Task: estimate the HISS result for the SiO2/4H-SiC(11-20) interface with one nearby C atom replaced by Si (0.3 Å into the 4H-SiC from interface 2, at a site bonded to 1 O + 3 Si) (remark: one site in one model; a metastable level in HSE06; includes a wider rearrangement of the stack; its depth differs with its charge; the same calculation in HSE06 missed its lab check).
Answer: position of the -1/-2 charge transition level relative to the valence-band maximum of 4H-SiC 3.06 eV